First-principles data

We ran r2SCAN meta-GGA on Zr2TiSb (space group P4/mmm) and found that its D_calc is 7.115 g/cm³, its average distance from each atom to its closest neighbor is 2.989 Å, its lattice parameter a is 4.227 Å, its lattice constant c is 4.598 Å and its mean Sb-site bond distance (CN = 12) is 3.078 Å.

When CaLa2Cu (space group R-3m) is calculated with r2SCAN meta-GGA, the D_calc is 4.569 g/cm³, the average distance from each atom to its closest neighbor is 3.190 Å, the lattice parameter a is 3.891 Å, the lattice constant c is 31.72 Å and the mean Cu-site bond distance (CN = 6) is 2.956 Å.